DFT results

* stepped 4H-SiC(0001) surface with bilayer steps, H-terminated except at the reaction site, reaction H(g) + Cl* → HCl(g) (abstraction by a radical) at a surface C atom at a step's edge, C-H at a neighbouring site, 2.62 nm² periodic surface cell: r2SCAN+rVV10 H-Cl distance at the transition state (a bond that the reaction forms) 2.00 Å, C-Cl distance at the transition state (a bond that the reaction breaks) 1.89 Å, lower bound on the transition state's imaginary frequency 340 cm-1
* cleavage by H<sub>3</sub>PO<sub>4</sub> in water of the Si–N bond of a corner SiF-NH unit in the silicon nitride cage cluster Si<sub>4</sub>(NH)<sub>6</sub> with its remaining corners capped by H, associative attack at 1 molar etchant, with 3 more water molecules included explicitly: r2SCAN-D4/SMD//B3LYP-D4 (remark: this method missed its lab check; in ωB97M-V/SMD it lies below a neighboring minimum, so is no barrier from that side) Gibbs energy of the second transition state relative to the separated reactants (Si-N breaks, 25 °C) -31.7 kJ/mol
* α-cristobalite SiO<sub>2</sub>(101) with a single-silanol density of 4.9 × 10^14 cm⁻², etch step (*NH)(*O)2SiF + HF(g) + H2O(g) → (*O)2SiF2···*NH2 + H2O(g) (HF adding across the Si-N back bond, with H2O as the proton's relay; NH in place of one of the site's O neighbours), A = 1.63 nm² per surface cell: rev-vdW-DF2//r2SCAN+rVV10 (remark: not checked against measurements) co-adsorption energy of both molecules before reaction (negative if bound) -1.15 eV, reaction energy (from the separated reactants to the separated products) -0.43 eV, reaction energy (from the separated reactants to the adsorbed products, before desorption) -0.88 eV, desorption energy of the gaseous product 0.45 eV
* Si(001)-2x1 with a chemisorbed Cl layer, band of the Ge-Si stretch of Si bonded to three Cl and Ge (mixed with the skeletal bend at Si bonded to three Cl and Ge; symmetric Si-Cl stretch of Cl bonded to Si; one mode per cell) at the reacting site after the step SiCl2(g) + Cl* → SiCl3* (at a surface Ge atom next to Ge), A<sub>cell</sub> = 2.4 nm²: rev-vdW-DF2 (remark: not checked against measurements; the product may have lower forms) infrared intensity (per cell, field normal to the surface) 0.3 km/mol
* wet-etch step in which aqueous HF and H<sub>3</sub>O⁺ together break the Si-O bond of the SiGe oxide model Si(OH)<sub>3</sub>-OGe(OH)<sub>3</sub>, 3 additional explicit water molecules, 1 M preassociated etchant, associative pathway: ωB97M-V/C-PCM//B3LYP-D4 (remark: this method missed its lab check) Gibbs energy barrier at 25 °C (largest rise from the reactants or any minimum reached first) 67.1 kJ/mol, log10 of the Eyring rate per bond in s⁻¹ (25 °C, 1 mol/L of preassociated etchant) 1.0
* rock salt MgO, O interstitial, charge +1, spin 1/2, about C2h symmetry, nucleus: Mg with 6 O at 1.94 to 2.17 Å, 1.95 Å from the atom with the most spin, mean of 4 alike: hybrid DFT (HSE06) quadrupole coupling eQVzz/h of ²⁵Mg -8.04 MHz, field-gradient asymmetry η 0.14, net spin on the atom (in its Voronoi cell) -0.002 electrons, net s spin on the atom (in its PAW sphere) -0.001 electrons, net p spin on the atom (in its PAW sphere) -0.001 electrons
* Ge–O bond cleavage in Ge(OH)<sub>3</sub>-OGe(OH)<sub>3</sub> (a cluster model of GeO<sub>2</sub>) by HCl in aqueous solution, 3 additional explicit water molecules, 1 M preassociated etchant, associative pathway: LC-ωPBE-D3(BJ)/SMD//B3LYP-D4 (remark: this method missed its lab check) Gibbs energy barrier at 25 °C (largest rise from the reactants or any minimum reached first) 28.5 kJ/mol, log10 of the Eyring rate per bond in s⁻¹ (25 °C, 1 mol/L of preassociated etchant) 7.8
* H<sub>3</sub>PO<sub>4</sub>-assisted hydrolysis of the Si–N bond in the silicon nitride cluster model Si(OH)<sub>3</sub>-N(SiH<sub>3</sub>)<sub>2</sub> in aqueous solution, associative attack at 1 molar etchant, with 3 more water molecules included explicitly: ωB97M-V/SMD//B3LYP-D4 (remark: this method missed its lab check) electronic energy of the reactant complex relative to the separated reactants -58.0 kJ/mol, electronic energy of the first transition state relative to the separated reactants (Si-O forms) 4.2 kJ/mol, electronic energy of the first intermediate relative to the separated reactants (adduct) -25.7 kJ/mol, electronic energy of the second transition state relative to the separated reactants (H transfer) -27.3 kJ/mol, electronic energy of the second intermediate relative to the separated reactants (adduct) -36.2 kJ/mol, electronic energy of the third transition state relative to the separated reactants (Si-N breaks) -33.3 kJ/mol
* underdense amorphous InGaZnO<sub>4</sub> of density 5.24 g/cm³, nearest metal to an H on metal at an O vacancy holding one H (charge -1; with two electrons trapped on metals): DFT (r2SCAN) (remark: such values missed their lab check; a learned potential made the glass; some sites may ionize in a larger cell; some sites include a lasting rearrangement of the glass; most sites are probably less stable than at charge +1) size of the quadrupole coupling C_Q of ⁷¹Ga (mean over 15 sites where that is Ga) 17.7 MHz, size of the quadrupole coupling C_Q of ⁷¹Ga (lowest of 15 sites where that is Ga) 8.8 MHz, size of the quadrupole coupling C_Q of ⁷¹Ga (highest of 15 sites where that is Ga) 31.0 MHz, scatter (1σ) of the size of the quadrupole coupling C_Q of ⁷¹Ga (over 15 sites where that is Ga) 6.8 MHz, size of the quadrupole coupling C_Q of ⁷¹Ga (mean over the 12 sites where it's bonded to 3 O and 1 H) 18.7 MHz, size of the quadrupole coupling C_Q of ⁷¹Ga (mean over the 3 sites where it's bonded to 4 O and 1 H) 13.8 MHz
* clean Ru(0001), reaction C4H7O2* → C4H7O* + O* at a full inhibitor layer of butanoic acid (bound by nPrCOOH → C4H7O2* + ½ H2; 6.3 per nm²), slab cell with a surface area of 1.57 nm²: transition-state theory on rev-vdW-DF2//r2SCAN+rVV10 (remark: r2SCAN+rVV10 missed its lab check on layers' densities and losses) Arrhenius activation energy of the forward reaction (250 °C) 1.29 eV, log10 of the rate constant of the forward reaction in s⁻¹ (250 °C) 0.9, log10 of the forward rate per site in s⁻¹, ignoring the reverse reaction (250 °C) 0.9
* substitutional Sn on the Ni site at the Σ5(310)[001] symmetric tilt grain boundary of CsCl-type NiAl, boundary loaded with 3.86 solute atoms per nm²: PBEsol + Landauer transport (remark: the same calculation in r2SCAN missed its lab check on pure metals' clean boundaries; the solute changed the boundary's structure; may not be converged) specific resistance added to the clean boundary's 0.313 fΩ m², specific resistance 0.869 fΩ m², mean electron reflection probability 46.6 %, Landauer conductance per area 0.5368 ×10¹⁵ S/m²
* clean TiN(100) surface, reaction WCl5 → WCl4* + Cl* at a full inhibitor layer of butanethiol (bound by BuSH → C4H9S* + ½ H2; 5.6 per nm²), slab cell with a surface area of 1.78 nm²: r2SCAN+rVV10 (remark: not checked against measurements; from a constrained structure, not a true saddle; the inhibitors move aside, over an unknown barrier; the reference layer relaxed to a lower form; the top may be a constrained point on the way into the layer) transition-state energy (relative to the separated reactants) 1.88 eV, shift of the transition-state energy by the inhibitor (inhibited less uninhibited surface, each at its best site) 6.77 eV
* amorphous In-Ga-Zn-O (In:Ga:Zn = 2:3:1), O atom (bonded to 2 In and 2 Ga; 3.81 Å from the defect) at an O vacancy holding one H (charge -1; as H on metal; the missing O was bonded to 2 In and 1 Ga; nearest metals Ga at 1.8 Å, In at 2.2 Å, In at 2.2 Å, Ga at 3.4 Å and In at 3.5 Å): DFT (r2SCAN) (remark: such values missed their lab check; a learned potential made the glass; it may ionize in a larger cell; metals trap two of the electrons, and in HSE06 such forms are almost never as stable as charge +1; includes a lasting rearrangement of the glass; the sign means little, as η is near 1) quadrupole coupling C_Q of ¹⁷O 2.35 MHz, field-gradient asymmetry η 0.90
* gas-phase reaction SiCl(CH3)3 + Si(NH2)(OSiH3)3 → Si(CH3)3(NHSi(OSiH3)3) + HCl, second reactant: a molecular model of an amino group on oxide; surface modeled: silicon oxynitride: ωB97M-V//ωB97X-D3(BJ) (remark: not checked against measurements) reaction enthalpy at 298 K 34.1 kJ/mol, Gibbs energy of reaction at 100 °C and 1 bar 50.7 kJ/mol, Gibbs energy of reaction at 200 °C and 1 bar 56.0 kJ/mol, Gibbs energy of reaction at 300 °C and 1 bar 61.4 kJ/mol, Gibbs energy of reaction at 400 °C and 1 bar 66.8 kJ/mol
* gaseous BMe(NH2)2, name: diamino(methyl)borane: ωB97M-V//ωB97X-D3(BJ) N 2p share of the orbital emptied by vertical ionization 100 %, root-mean-square radius of the orbital emptied by vertical ionization 1.6 Å
* an isolated pair of neutral B and N atoms, lowest electronic state found, the interaction energy over the bare nuclei's repulsion: scalar-relativistic r2SCAN (remark: not checked against measurements) screening function (0.6 Å apart) 0.0788, screening function (0.7 Å apart) 0.0488, screening function (0.8 Å apart) 0.0261, screening function (0.9 Å apart) 0.0102, screening function (1 Å apart) -0.000455, screening function (1.1 Å apart) -0.00687
* Si–Si oxidation by HO<sub>2</sub>⁻(aq) in silicon modeled as the SiH(SiH<sub>3</sub>)F-SiH<sub>3</sub> cluster, extra explicit H2O: 3, etchant: 1 mol/L, reaction type: multistep oxidation: LC-ωPBE-D3(BJ)/SMD//B3LYP-D4 (remark: this method missed its lab check; rough, as its top isn't a saddle) Gibbs energy barrier at 25 °C (largest rise from the reactants or any minimum reached first, even off the path) 49.1 kJ/mol, log10 of the Eyring rate per bond in s⁻¹ (25 °C, 1 mol/L of etchant) 4.2
* the gas-phase dissociative electron attachment e⁻ + CoMe(CO)3 → CoMe(CO)2⁻ + CO: B2GP-PLYP-D3(BJ)//ωB97X-D3(BJ) (remark: not checked against measurements; the double hybrid and the other functionals disagree; a ground state's spin is unsure) thermochemical threshold energy at 0 K 1.27 eV
* Pt(MeCp)(CH3)3 adsorbed on Pt(111): r2SCAN+rVV10//rev-vdW-DF2 (remark: the same calculation in rev-vdW-DF2 missed its lab check on binding energies) harmonic free energy of adsorption at 10 Pa (200 °C) -0.43 eV, harmonic free energy of adsorption at 10 Pa (300 °C) -0.13 eV, harmonic free energy of adsorption at 10 Pa (400 °C) 0.17 eV
* reaction in water from reactants H<sub>3</sub>PO<sub>4</sub> and GeH(OH)(GeH<sub>3</sub>)<sub>2</sub> to products H<sub>2</sub>O and P(O)(OH)<sub>2</sub>(OGeH(GeH<sub>3</sub>)<sub>2</sub>), 1 M undissociated species in pure water, implicit solvent only: ωB97M-V/C-PCM//B3LYP-D4 (remark: checked against only a few measurements) Gibbs energy of reaction at 25 °C -3.6 kJ/mol
* GeO + I⁺ + 2e⁻ channel in the electron ionization of gas-phase GeOI: PBE0-D3(BJ)//ωB97X-D3(BJ) (remark: not checked against measurements) thermochemical threshold energy at 0 K 10.94 eV
* bare monoclinic ZrO2(-111), O atom (bonded to H and C, and to Zr of the surface) of intact adsorbed acetic acid, coverage 0.75 per nm²: r2SCAN ΔSCF on r2SCAN+rVV10 geometries (remark: its lab check passed, but had no case like this; at best metastable, as a reacted form is lower) core-level O 1s binding energy (from the vacuum level of the adsorbate-free surface, calibrated to one measured line) 538.39 eV, core-level O 1s binding-energy shift (relative to the substrate's own line) 3.24 eV, initial-state part of the O 1s shift (relative to the substrate's own line) 1.75 eV, final-state (screening) part of the O 1s shift (relative to the substrate's own line) 1.49 eV
* Cu in Fm-3m, complex of an interstitial B atom and a substitutional P_Cu defect, 108-site supercell, pair separation 4.03 Å, 1 common host neighbor, B coordinated by 6 Cu: DFT (r2SCAN) change in the relaxation volume on pairing 0.1 Å³, largest displacement of a host atom 0.21 Å, Bader charge of B -0.25 e, shortest B-Cu distance 1.94 Å, Bader charge of P -0.57 e, shortest P-Cu distance 2.43 Å
* the gas-phase dissociation CHFCl2 → CHFCl + Cl: CCSD(T)//ωB97X-D3(BJ) (remark: not checked against measurements) bond dissociation energy at 0 K 3.41 eV
* CH3I adsorbed on Si-terminated CoSi2(111): detailed balance with unit sticking on rev-vdW-DF2 (remark: this method missed its lab check on binding energies) log10 of the desorption rate constant in s⁻¹ (200 °C) 10.9, log10 of the desorption rate constant in s⁻¹ (300 °C) 11.6, log10 of the desorption rate constant in s⁻¹ (400 °C) 12.0
* an isolated pair of neutral He and Sb atoms, lowest electronic state found, relative to the separate atoms: scalar-relativistic CCSD(T) (remark: not checked against measurements) interaction energy (1.4 Å apart) 5.181 eV, interaction energy (1.5 Å apart) 3.908 eV, interaction energy (1.6 Å apart) 3.097 eV, interaction energy (1.8 Å apart) 2.232 eV, interaction energy (2 Å apart) 1.467 eV, interaction energy (2.2 Å apart) 0.845 eV
* antiparallel bilayer of boron phosphide on MoS2 in AbA Ba stacking, sites labeled bottom to top, uppercase for anions and lowercase for cations, strained to the same lattice parameter: DFT (LDA) (remark: not checked against measurements) valence band maximum relative to the vacuum above -5.291 eV, conduction band minimum relative to the vacuum above -4.486 eV
* MoCoB in Pnma, r²SCAN meta-GGA geometry, axes labelled c, a, b from longest to shortest: r2SCAN + Boltzmann transport with a constant mean free path (remark: not checked against measurements) transverse orbital magnetoresistance Δρ/ρ (averaged over three axes, with field times mean free path at 100 T nm) 2.2 %, transverse orbital magnetoresistance Δρ/ρ (averaged over three axes, with field times mean free path at 1000 T nm) 64 %, longitudinal orbital magnetoresistance Δρ/ρ (averaged over three axes, with field times mean free path at 100 T nm) 0.74 %, longitudinal orbital magnetoresistance Δρ/ρ (averaged over three axes, with field times mean free path at 1000 T nm) 14 %
* amorphous ternary oxide containing gallium and zinc in a mole ratio of 1 to 2, O atom (bonded to 1 Ga and 3 Zn at 1.89 to 2.02 Å), non-defective cell, melt-quench realization 1: HSE06 on r2SCAN geometries (remark: such values missed their lab check; a learned potential made the glass) quadrupole coupling C_Q of ¹⁷O 3.02 MHz
* oxygen vacancy defect in an amorphous ZrO<sub>2</sub> capacitor with top and bottom TiN(001) electrodes and 5.2 more oxygen atoms per nm², in a-ZrO<sub>2</sub>, 7.8 Å from the outermost atomic plane of the electrode at interface 1, coordinated by 3 Zr, 8.6×10¹³ cm⁻²: hybrid DFT (HSE06) (remark: one site in one model; the defect moves or rebonds away from this site; includes another atom's leaving its site) charge state at the electrode's Fermi level 2 e, number of Bader electrons that the electrode gains from the defect 0.67, shortest distance across the vacancy, Zr-Zr 3.19 Å
* F-doped amorphous In-Ga-O (one F_O, In:Ga = 1:1), at an O site originally bonded to Ga at 1.82 Å, In at 2.03 Å, Ga at 2.11 Å, Fermi level at the conduction band minimum, against ½F2 and ½O2: HSE06 (relaxed in HSE06) (remark: a learned potential made the glass; not checked against measurements; one site in one model; the ion has left its site, so it's more like an interstitial near a neutral vacancy; includes a lasting rearrangement of the glass) formation energy (charge -1) 0.14 eV
* an extra Ni atom in amorphous SiO2, charge 0, mean over cells: DFT (r2SCAN) (remark: not checked against measurements; a learned potential made the glass) barrier to migrate 10 Å from its lowest site 1.31 eV